When the reaction HfCl4 → HfCl3* + Cl* at a full inhibitor layer of butyltrihydroxysilane (bound by Si(nBu)(OH)3 → SiC4H11O3* + ½ H2; 5.4 per nm²) on clean Cu(111) surface (lateral cell area 1.48 nm², under 10 Pa of gas) is calculated with transition-state theory on optB88-vdW//r2SCAN+rVV10 (remark: not checked against measurements; from a constrained structure, not a true saddle; includes a rearrangement of the surface; other bonds change too; the product can fall back, so it assumes a further step that takes 1 s; the reference layer relaxed to a lower form; the top may be a constrained point on the way into the layer; with estimated vibrations), the log10 of the net rate per site in s⁻¹ at 150 °C, for this reaction in the absence of competing ones is -18.5, the log10 of the net rate per site in s⁻¹ at 250 °C, for this reaction in the absence of competing ones is -17.2 and the log10 of the net rate per site in s⁻¹ at 350 °C, for this reaction in the absence of competing ones is -16.4.
When MoO2Cl2 adsorbed on a full inhibitor layer of butanethiol (bound by BuSH → C4H9S* + ½ H2; 5.7 per nm²) on (2×2)-O/Ru(0001) with 1/4 ML of O at hcp sites (1.76 nm² supercell) is calculated with transition-state theory on optB88-vdW//r2SCAN+rVV10 (remark: not checked against measurements; with estimated vibrations), the Arrhenius Ea for molecular desorption at 400 °C is 0.51 eV, the log10 of the rate constant for non-dissociative desorption in s⁻¹ at 250 °C is 11.4 and the log10 of the rate constant for non-dissociative desorption in s⁻¹ at 400 °C is 12.6.
When WOCl4 adsorbed on a full inhibitor layer of aniline (bound by aniline → C6H6N* + ½ H2; 2.7 per nm²) on clean W(110) surface (1.48 nm² supercell) is calculated with r2SCAN+rVV10 (remark: not checked against measurements; the adsorbed precursor is ionized, so this holds only at about one per cell), the energy change on adsorption of the intact molecule (negative if bound) is -2.01 eV.
We ran transition-state theory on HSE06-D3(BJ)//r2SCAN+rVV10 on the reaction F* + Hf(NMe2)4 → NMe2* + HfF(NMe2)3 (Hf(NMe2)4 = tetrakis(dimethylamido)hafnium) on amorphous HfO2 with 6.7 F per nm² (1.19 nm² cell, gas at 10 Pa) (remark: r2SCAN+rVV10 missed its lab check on sticking probabilities; crowded by its periodic images; one patch of a glass that a learned potential made; the product can fall back, so it assumes a further step that takes 1 s; the slab has a lower form) and found that its log10 of the net rate per site in s⁻¹ at 150 °C, for this reaction in the absence of competing ones is -4.8, its log10 of the net rate per site in s⁻¹ at 250 °C, for this reaction in the absence of competing ones is -2.0, its log10 of the net rate per site in s⁻¹ at 350 °C, for this reaction in the absence of competing ones is 1.9 and its log10 of the net rate per site in s⁻¹ at 450 °C, for this reaction in the absence of competing ones is 3.9.
When tetrakis(dimethylamido)hafnium adsorbed on a full inhibitor layer of phenol (bound by phenol → C6H5O* + H*; 1.7 per nm²) on amorphous Si3N4 with 4.3 NH2 and 4.3 NH per 100 Å² of surface (lateral cell area 1.16 nm², under 10 Pa of gas) is calculated with transition-state theory on HSE06-D3(BJ)//r2SCAN+rVV10 (remark: not checked against measurements; one patch of a glass that a learned potential made; the slab has a lower form; with estimated vibrations), the common logarithm of the fraction of sites occupied by the intact molecule at equilibrium at 250 °C, disregarding reactions is -4.1.
When the reaction [C4H9S]* + AlH3(NMe3) → H* + [C4H9S]AlH2(NMe3) (AlH3(NMe3) = trihydrido(trimethylamine)aluminium) at a full inhibitor layer of butanethiol (bound by BuSH → C4H9S* + ½ H2; 5.6 per nm²) on bare (100) face of TiN (1.78 nm² supercell) is calculated with optB88-vdW//r2SCAN+rVV10 (remark: not checked against measurements; a higher saddle may lie on the way; from a constrained structure, not a true saddle; the reference layer relaxed to a lower form; the top is only an upper limit; the top may be a constrained point on the way into the layer), the transition-state level, with the zero of energy at the separated reactants is 1.69 eV.
When the reaction [C4H9S]* + Ru(EtCp)2 → EtCp* + [C4H9S]Ru(EtCp) (Ru(EtCp)2 = bis(ethylcyclopentadienyl)ruthenium) at a full inhibitor layer of butanethiol (bound by BuSH + NH2* → C4H9S* + NH3; 3.4 per nm²), less one molecule per cell, on Si(100)-(2×1), with one NH2 and one H on each dimer, and every NH2 on the same side of the row (1.18 nm² cell, gas at 10 Pa) is calculated with transition-state theory on rev-vdW-DF2//r2SCAN+rVV10 (remark: not checked against measurements; a higher saddle may lie on the way; crowded by its periodic images; from a constrained structure, not a true saddle; with estimated vibrations), the log10[k(250 °C)/s⁻¹] for the adsorbed precursor state reacting is -24.9.
We ran r2SCAN+rVV10 on the reaction Ru(EtCp)* + H2 → RuH* + EtCpH on amorphous SiO2 with 4.1 OH per nm² after the reaction O-H* + Ru(EtCp)(NC4H4) → O-Ru(EtCp)* + pyrrole (1.45 nm² supercell) (remark: not checked against measurements; from a constrained structure, not a true saddle; one patch of a glass that a learned potential made; the precursor's own reaction is doubtful; the reference surface relaxed to a lower form; the slab has a lower form) and found that its transition-state level, with the zero of energy at the separated reactants is 0.69 eV.
We ran rev-vdW-DF2//r2SCAN+rVV10 on the reaction C2H5O* → C2H4O + H* at a full inhibitor layer of ethanol (bound by EtOH → C2H5O* + ½ H2; 5.9 per nm²) on clean Mo(110) surface (1.54 nm² supercell) (remark: r2SCAN+rVV10 missed its lab check on layers' densities and losses) and found that its maximum activation energy from any minimum along the reaction path is 0.71 eV and its energy of desorption of the volatile product is 1.44 eV.
We ran rev-vdW-DF2//r2SCAN+rVV10 on the reaction C2H5O* + H2 → EtOH + H* at a full inhibitor layer of ethanol (bound by EtOH → C2H5O* + ½ H2; 5.4 per nm²) on clean Co(0001) surface (1.47 nm² supercell) (remark: r2SCAN+rVV10 missed its lab check on layers' densities and losses; a bond of the adsorbed molecule is much longer than in the gas) and found that its ΔE‡ (from the adsorbed state) is 0.55 eV.